DFT results

Compound  Space group  System  Theory  Remark  Result
ordered Hf<sub>0.5</sub>Zr<sub>0.5</sub>O<sub>2</sub>  Pc  Al atom occupying a Zr lattice site adjacent to a Ti atom occupying a Hf lattice site, polar orthorhombic phase, Hf and Zr in alternate (001) planes, charge 0, spin 1/2, about C1 symmetry, nucleus: O with 1 Al at 1.97 Å, 1 Hf at 2.31 Å and 1 Zr at 2.46 Å, with the most spin  HSE06 hybrid DFT  a lower, rearranged state exists  PAW-sphere p spin population of the atom 0.681 electrons
tungsten  Im-3m  ordered Pd-for-W substitution (1 per 16 W sites), W<sub>15</sub>Pd cell in Pm-3m, no net charge, uniaxial-stress tension in [100], other stress components zero  r2SCAN meta-GGA  -  volumetric strain at a tensile strain of 15% 4.0 %; volumetric strain at a tensile strain of 17.5% 4.0 %